Simulation summary

Au4BrCl3 in No. 35
functional: r2SCAN+rVV10
volume: 25 Å³/atom

CaYPt10 in Pmmm
functional: r2SCAN meta-GGA
width of hyperbolic range: 0.00 eV
mean interband ε2 from 800 to 2500 nm: 50